Computed values

Formula  Symmetry  Theory  net magnetic moment μ [Bohr magnetons per atom]
NaC4N3  P6322  r²SCAN  0.00